First-principles data

With RPBE//rev-vdW-DF2, we obtain for the Si(CH$_{3}$)$_{3}$ adsorbate on Ni(111) (remark: the same calculation in rev-vdW-DF2 missed its lab check) a formation energy relative to CH$_{4}$(g), SiH$_{4}$(g) and H$_{2}$(g) of 1.09 eV.

Calculations on Al(C$_{2}$H$_{5}$)$_{3}$Cl/Al$_{3}$Ta(110) (Al-terminated) with RPBE//rev-vdW-DF2 (remark: the same calculation in rev-vdW-DF2 missed its lab check) yield an E$_{f}$ (vs. Al(s), CH$_{4}$(g), HCl(g), H$_{2}$(g)) of 3.48 eV.

With RPBE//rev-vdW-DF2, we obtain for Cu(CF3C(O)CC(CF3)O)(hfac) adsorbed on Cu(111) (hfac: hexafluoroacetylacetonate) (remark: the same calculation in rev-vdW-DF2 missed its lab check) a formation energy w.r.t. Cu(s) + H$_{2}$O(g) + CH$_{4}$(g) + HF(g) + H$_{2}$(g) of 25.09 eV.

With DD-PBE0, we obtain for amorphous indium gallium zinc oxide (In:Ga:Zn = 1:3:6 in atomic ratio) with interstitial oxygen (at a site where it rests at charge 0 as a peroxide ion, with O bonded to Zn at 2.04 Å, In at 2.27 Å, Zn at 2.34 Å, and O bonded to Zn at 1.99 Å, Zn at 2.12 Å, Fermi level at the conduction band minimum, against ½O2) (remark: a learned potential made the glass; not checked against measurements, and a related check on crystals missed; a single hole may be bound too weakly; one site in one model) an energy of formation for charge state -1 of -0.33 eV.

Calculations on adsorbed SiIN(C(CH$_{3}$)(NCH$_{3}$))(CH$_{3}$) on the Ni/Si-terminated (111) surface of NiSi with RPBE//rev-vdW-DF2 (remark: the same calculation in rev-vdW-DF2 missed its lab check) yield a formation energy relative to CH$_{4}$(g), NH$_{3}$(g), SiH$_{4}$(g), HI(g) and H$_{2}$(g) of 3.83 eV.

Calculations on an O vacancy holding one H in amorphous In-Ga oxide (In:Ga = 2:1) (mean over 3 sites with 1 In + 2 Ga around the site, Fermi level at the conduction band minimum, against ½O2 and ½H2) with DFT-HSE06 (remark: a learned potential made the glass; not checked against measurements; some of its traps are shallow in r2SCAN, and may ionise in a larger cell) yield an energy of formation for charge state -1 of 5.10 eV.

With rev-vdW-DF2, we obtain for Ru(C2H5)Cl(CO)3 adsorbed on Ru(0001) (remark: this method missed its lab check; a ligand is bound by another atom than usual) a formation energy w.r.t. Ru(s) + CH$_{4}$(g) + H$_{2}$O(g) + HCl(g) + H$_{2}$(g) of 3.50 eV.

With HSE06 (relaxed in HSE06), we obtain for substitutional N at the O site in a-InGaZnO with In:Ga:Zn = 1:3:2 (O position, pre-defect bond distances (Å): 1.79 (Ga), 1.94 (Zn), 2.10 (Zn), 2.41 (In), E$_{C}$ − E$_{F}$ = 0, ref. ½N$_{2}$ and ½O$_{2}$) (remark: a learned potential made the glass; not checked against measurements, and a related check on crystals missed; one site in one model) an energy of formation for charge state 0 of 4.89 eV and an energy of formation for charge state -1 of 3.84 eV.

With r2SCAN+rVV10//rev-vdW-DF2, we obtain for the CH$_{3}$O adsorbate on Mo(111) (remark: the same calculation in rev-vdW-DF2 missed its lab check) a formation energy relative to CH$_{4}$(g), H$_{2}$O(g) and H$_{2}$(g) of -0.33 eV.

Calculations on interstitial oxygen in amorphous InGaZnO$_{4}$ (at a site where it rests at charge 0 as a peroxide ion, with O bonded to Ga at 1.84 Å, In at 2.18 Å, and O bonded to Zn at 1.98 Å, Zn at 2.02 Å, Fermi level at the conduction band minimum, against ½O2) with DFT-r2SCAN (remark: a learned potential made the glass; not checked against measurements, and a related check on crystals missed; a single hole may be bound too weakly; one site in one model) yield an energy of formation for charge state -1 of 0.10 eV.

With HISS, we obtain for a-Ga-Zn-O (Ga:Zn = 2:1) containing an O_i defect (at a site where it rests at charge 0 as a peroxide ion, with O bonded to Ga at 1.86 Å, Ga at 1.92 Å, and O bonded to Ga at 2.04 Å, Zn at 2.11 Å, Fermi level at the conduction band minimum, against ½O2) (remark: a learned potential made the glass; not checked against measurements, and a related check on crystals missed; a single hole may be bound too weakly; one site in one model; a lower form of another sort isn't counted) an energy of formation for charge state -1 of -0.63 eV.

With r2SCAN+rVV10//rev-vdW-DF2, we obtain for SiOH adsorbed on the Si-terminated (10$\bar{1}$1) surface of hexagonal MoSi$_{2}$ (remark: the same calculation in rev-vdW-DF2 missed its lab check) a formation energy relative to H$_{2}$O(g), SiH$_{4}$(g) and H$_{2}$(g) of -1.73 eV.

Calculations on an N vacancy near the Si$_{3}$N$_{4}$/polar-Al$_{0.25}$Ga$_{0.75}$N interfaces (Al$_{0.25}$Ga$_{0.75}$N(000$\bar{1}$)/a-Si$_{3}$N$_{4}$, N face, interface 2, 3.7 Å into a-Si$_{3}$N$_{4}$, site coordinated by 3 Si, Fermi energy at the Al$_{0.25}$Ga$_{0.75}$N valence-band edge, vs. N$_{2}$ molecules) with DFT-HSE06 (remark: one site in one model; includes a wider rearrangement of the stack; the defect moves or rebonds away from this site; not converged with the cell's size; not checked against measurements) yield a formation energy for a defect charge of +3 of -3.54 eV.

Calculations on F on O's site in amorphous In-Ga-Zn oxide (In:Ga:Zn = 1:2:1) (mean over sites, Fermi level at the conduction band minimum, against ½F2 and ½O2) with DFT-r2SCAN (remark: a learned potential made the glass; not checked against measurements) yield an energy of formation for charge state +1 of -0.99 eV.

Calculations on RhF adsorbed on Rh(111) precovered with 4.0 I per nm² (1.01 nm² cell) with optB88-vdW//rev-vdW-DF2 (remark: the same calculation in rev-vdW-DF2 missed its lab check on clean surfaces) yield a formation energy (reference species: Rh(s), HF(g), H$_{2}$(g)) of 0.98 eV and an adsorption energy difference from the bare surface (positive if weaker) of 0.05 eV.

Calculations on nitrogen substituting for oxygen in amorphous Ga$_{2}$O$_{3}$ (O site originally coordinated by three Ga at 1.79, 1.86 and 1.98 Å, Fermi level at the CBM, relative to ½N$_{2}$ and ½O$_{2}$) with DD-PBE0 (remark: a learned potential made the glass; not checked against measurements, and a related check on crystals missed; one site in one model) yield an energy of formation for charge state +1 of 7.55 eV and an energy of formation for charge state -1 of 2.80 eV.